Simulation summary

Compound & Symmetry & System & Functional & Result \\
\hline
RbGeFBr2 & P21/m & - & N12 & computed widest gap near the Fermi level 3.582 eV; computed gap between filled and empty levels 3.582 eV \\
CaY2ZrO6 & R3 & Cd substituting for Y (site 2 of 2), 1 in 8 & SevenNet-0 (machine-learned potential) & substitution energy 6.64 eV \\
K2NaGaH6 & Fm-3m & - & r2SCAN meta-GGA & energy of formation -0.22 eV/atom \\
MgHfNiZn & F-43m & (110) surface, 6.7 Å film & r²SCAN+rVV10 & surface energy 1.83 J/m2 \\